DFT results

Q: What does r²SCAN on r²SCAN+rVV10 geometries give for a freestanding Hf$_{0.5}$Zr$_{0.5}$O$_{2}$ membrane with (011) faces and 8 cation layers, derived from the polar oIII polymorph (Pca2_1) (1:1 replacement of O with NH on both faces, 3 per face per 37 Å² cell, Hf and Zr occupying alternate planes, polar along c) (remark: not checked against measurements)?
A: The energy of the crystal that it was cut from relative to the bulk monoclinic (P21/c) phase is 54.6 meV per cation.

Task: estimate the rev-vdW-DF2 result for atomic F adsorbate/Ir(111) system.
Answer: shortest bond from adsorbate F to surface Ir 1.96 Å